A surface Hf atom (bonded to 6 O and H, and to C of the adsorbate; 1.5 Å below the adsorbate-free surface's top heavy atom) beside intact adsorbed ZrCp(NMe2)3 on clean monoclinic HfO2(-111) surface (coverage 0.76 per nm²) was studied in r2SCAN+rVV10, where its shortest Hf–O bond equals 2.06 Å, its longest Hf–O bond equals 2.15 Å, its d(Hf–H) equals 2.31 Å and its substrate–adsorbate bond distance d(Hf–C) equals 2.81 Å.